First-principles data

[r²SCAN+rVV10] C20H20MnN2O8 in P-1: net moment = 0.1 μB/atom
[r²SCAN] AlAuYb in #62: interband ε2 (0.5 eV) = 85, interband ε2 (0.75 eV) = 60, interband ε2 (1 eV) = 40, interband ε2 (1.25 eV) = 32, interband ε2 (1.5 eV) = 23, interband ε2 (2 eV) = 17
[r²SCAN+rVV10] SnCu₂Cl₆ in #148: calculated band gap = 0.9 eV
[r²SCAN] Al₃Cr₂Ta₄C₃ in #15: mean Bader basin volume (Ta) = 14.7 Å³, mean Bader basin volume (Cr) = 11.4 Å³, mean Bader basin volume (Al) = 16.1 Å³, mean Bader basin volume (C) = 10.6 Å³
[r²SCAN] LaTc2C2 in Fddd: mean Bader basin volume (La) = 20.1 Å³, mean Bader basin volume (Tc) = 14.8 Å³, mean Bader basin volume (C) = 11.3 Å³
[r²SCAN] Cu₂AsS₄ in #121: quadrupole coupling size (As) = 5.67 MHz, highest NQR line (As) = 2.83 MHz, field gradient Vzz (S) = 19.2 ×10²¹ V/m², field gradient's asymmetry (S) = 0.31, quadrupole coupling size (S) = 32.2 MHz, highest NQR line (S) = 16.4 MHz
[r²SCAN+U+rVV10] VCrI₆ in #15: magnetisation = 0.21 T
[r²SCAN+U] V₂ThO₆ in #12: field gradient Vzz (Th) = -20.0 ×10²¹ V/m², field gradient's asymmetry (Th) = 0.19, quadrupole coupling size (Th) = 1506 MHz, highest NQR line (Th) = 448 MHz, field gradient Vzz (V) = 3.14 ×10²¹ V/m², field gradient's asymmetry (V) = 0.32